First-principles data

Sr4Ag4TeS3Br4 [I4mm] by r²SCAN → formation energy per atom -1.40 eV per atom
SnBi3AsS7 [Cm] by PET-MAD-S 1.6 (machine-learned potential) → formation energy per atom -0.35 eV per atom
CaMgGa2Al [I-4m2] by PET-OMat-S (machine-learned potential) → formation energy per atom -0.35 eV per atom
Mg2CdZnSe4 [Cm] by MACE-MPA-0 (machine-learned potential) → formation energy per atom -0.96 eV per atom
CoAl7 [P2/m] by SevenNet-l3i5 (machine-learned potential) → formation energy per atom -0.10 eV per atom
ordered RbInSe0.5S1.5 [Pm] by HSE → formation energy per atom -0.95 eV per atom
ordered Hf0.5Ti0.5SiO4 [Imm2] by HSE → formation energy per atom -3.00 eV per atom
V2W [Fd-3m] by PET-OMat-S (machine-learned potential) → formation energy per atom -0.05 eV per atom
ZrSn3Se8 [P2/m] by MS1 (remark: doubtful: it includes the strain energy of another functional's geometry) → formation energy per atom -0.55 eV per atom
Ta3WCu4Al4 [Cm] by HSE → formation energy per atom -0.23 eV per atom
Ti2IrSi2 [C2/m] by HSE (remark: doubtful: it includes the strain energy of another functional's geometry) → formation energy per atom -0.93 eV per atom
Ti3Ru2Sn3 [P-62m] by HSE (remark: doubtful: it includes the strain energy of another functional's geometry) → formation energy per atom -0.50 eV per atom
Fe2GeO5 [Cmcm] by r²SCAN → formation energy per atom -1.63 eV per atom
ordered HfSb0.25As0.5P0.25 [P-6m2] by HSE (remark: doubtful: it includes the strain energy of another functional's geometry) → formation energy per atom -1.08 eV per atom
NbFeNiGa [I-4m2] by GGA-PBEsol → formation energy per atom -0.29 eV per atom
Pt3Ir2Al [Cmmm] by LDA (remark: doubtful: it includes the strain energy of another functional's geometry) → formation energy per atom -0.27 eV per atom
Sc4MoAl3 [I4/mmm] by GGA-PBEsol → formation energy per atom -0.37 eV per atom
NbV2C2 [R-3m] by HSE (remark: doubtful: it includes the strain energy of another functional's geometry) → formation energy per atom -0.65 eV per atom
AgZnPS4 [I-4] by GAM (remark: doubtful: it includes the strain energy of another functional's geometry) → formation energy per atom -0.36 eV per atom
NbFeSe2 [P2_1/c] by r²SCAN (remark: doubtful: it includes the strain energy of another functional's geometry) → formation energy per atom -0.64 eV per atom
ZrFeOs2B2 [Cmmm] by HSE (remark: doubtful: it includes the strain energy of another functional's geometry) → formation energy per atom -0.42 eV per atom
Na4BaAs2 [R-3m] by PET-OMAD-S+D3(BJ) (machine-learned potential) → formation energy per atom -0.62 eV per atom
Ba4Rh2AgAuN2 [I4/mmm] by GGA-PBEsol → formation energy per atom -0.55 eV per atom
BaSiF6 [Fm-3m] by rev-vdW-DF2 → formation energy per atom -3.48 eV per atom; vs observed: BaSiF6 (R-3m): formation enthalpy -2894 kJ/mol, or -3.749 eV/atom (298 K)